DFT results

| compound | symmetry | case | theory | remark | work function Φ [eV] |
|---|---|---|---|---|---|
| cubic NpS (neptunium sulfide) | Fm3̄m | (001) surface plane, 8.1 Å slab | PBEsol+D4 | - | 2.88 |
| Ti₂Al intermetallic | - | (010) thin film, approximately 9 Å thick | HSE06 | - | 4.47 |
| BaGa2Ge2 | P-3m1 | (11-20) surface, 10.8 Å film | r2SCAN | - | 3.19 |
| rhombohedral Pt₂NiAg intermetallic | R3̄m | (112̄0) surface plane, 5.5 Å slab | r2SCAN | - | 4.68 |
| monoclinic ScHfTe₄ (scandium hafnium telluride) | P2/m | 2D slab, 3 monolayers | r2SCAN | - | 5.68 |
| tetragonal Ba₂CoN₂ (barium cobalt nitride) | I4/mmm | (001) surface plane, 6.3 Å slab | PBEsol+SOC | - | 1.42 |
| monoclinic PVS₄ | C2/m | 2D slab, 1-layer-thick film | rVV10 | - | 5.29 |
| cubic ScZrIrAg intermetallic | F4̄3m | (110) surface plane, 4.7 Å slab | SG4 | - | 3.58 |
| tetragonal WMo₉ intermetallic | P4/mmm | (110) surface plane, 8.9 Å slab | r2SCAN | - | 4.63 |
| TiPt2Zn2 | C2/m | (001) surface, 13.3 Å film | r2SCAN | - | 4.64 |
| CaLa₂P (calcium lanthanum phosphide) | - | (112̄0) thin film, film thickness ~8 Å, plane indexed on the ordered lattice, Mg replacing the outermost Ca atoms | HSE06 | doubtful: this k-mesh is coarse for a metal | 2.73 |
| Y2PtAg | P4/mmm | (110) surface, 5.0 Å film | PBEsol | - | 3.14 |
| Au3Ag5 | I-4m2 | (100) surface, 10.2 Å film | r2SCAN | - | 4.48 |
| orthorhombic Hf₄RhPd intermetallic | Cmmm | (010) surface plane, 10.5 Å slab | r2SCAN | - | 4.25 |
| CrAs2 | Cmc21 | (010) surface, 22.7 Å film | r2SCAN | - | 4.95 |
| tetragonal PdPtGe (palladium platinum germanide) | I4̄m2 | (100) surface plane, 9.9 Å slab | rMS-RPBEl | - | 4.75 |
| rhombohedral Ta₃CSe₃ | R3̄ | 2D slab, 2 monolayers | vdW-DF3-opt2 | - | 4.87 |
| hexagonal TiMoSi (titanium molybdenum silicide) | P6̄2m | (101̄0) surface plane, 5.9 Å slab | r2SCAN | - | 4.18 |
| tetragonal TaCu₂Al intermetallic | P4mm | (110) surface plane, 8.0 Å slab | HISS | - | 4.40 |
| tetragonal ZrTiAg intermetallic | I4mm | (110) surface plane, 8.7 Å slab | r2SCAN | - | 3.75 |
| cubic Rh₂CuAl intermetallic | Fm3̄m | (110) surface plane, 6.3 Å slab | rev-vdW-DF2 | - | 5.17 |
| tetragonal Ta₈Sn intermetallic | I4/mmm | (100) surface plane, 14.7 Å slab | HSE06 | - | 4.11 |
| orthorhombic Ag₃SF₂ | Immm | (010) surface plane, 9.8 Å slab | MS-B86bl | - | 4.96 |
| HgSbAs | P3m1 | (11-20) surface, 21.8 Å film | r2SCAN | - | 4.27 |